Task: estimate the r2SCAN+rVV10 result for tetrakis(dimethylamido)hafnium adsorbed on a full inhibitor layer of butylphosphonic acid (bound by BuPO3H2 → PC4H10O3* + ½ H2; 4.8 per nm²) on bare Pt(111) (1.67 nm² cell).
Answer: shortest distance from the molecule's Hf to an inhibitor's O 2.41 Å, height of the precursor's Hf above the undisturbed layer's top heavy atom 2.3 Å and net Bader charge of the adsorbed molecule 0.61 e